First-principles data

## KAgNiF6 (space group F-43m), (110) surface plane
r2SCAN+U results
surface energy γ: 0.72 J/m²

## ordered Mn3Ge0.5Si0.5 (space group P4/mmm), (112) surface plane
DFT-r2SCAN results
surface energy γ: 1.60 J/m²

## Mn2Fe3Ge (space group P63/mmc), (20-23) surface
DFT-r2SCAN results
surface energy γ: 1.79 J/m²

## ZnGa2Sb2Te (space group Imm2), (100) surface plane
DFT-r2SCAN results
surface energy γ: 0.50 J/m²

## Th2COTe (space group P3m1), (01-11) surface plane
r2SCAN+rVV10 results
remark: may be polar
surface energy γ: 1.02 J/m²

## Cr2Ru3Al (space group P-3m1), (01-11) surface plane
DFT-PBEsol results
surface energy γ: 2.88 J/m²

## MgZnScAlS5 (space group P3m1), (0001) surface
r2SCAN+rVV10 results
remark: may be polar
surface energy γ: 0.35 J/m²

## Cs3AgI2 (space group P-3m1), (10-12) surface plane
DFT-r2SCAN results
surface energy γ: 0.14 J/m²

## wurtzite AgBr (space group P63mc), (11-20) surface plane
DFT-r2SCAN results
remark: perhaps lowered by a distortion
surface energy γ: 0.14 J/m²

## Sc3PtZn2 (space group P-3m1), (10-10) surface plane
DFT-r2SCAN results
surface energy γ: 1.50 J/m²

## Ba2Ge (space group Pnma), (100) surface plane
DFT-r2SCAN results
surface energy γ: 0.51 J/m²

## SbAs (space group Pbam), (010) surface plane
r2SCAN+rVV10 results
surface energy γ: 0.31 J/m²

## Ta3W (space group Pm-3n), (310) surface plane
DFT-r2SCAN results
surface energy γ: 2.88 J/m²

## K2SnTe5 (space group I4/mcm), (110) surface plane
DFT-r2SCAN results
surface energy γ: 0.20 J/m²

## LaTh2Sb3Te (space group Cc), (021) surface plane
r2SCAN+rVV10 results
surface energy γ: 1.00 J/m²

## olivine-type BeAl2O4, (121) surface plane
DFT-r2SCAN results
surface energy γ: 2.02 J/m²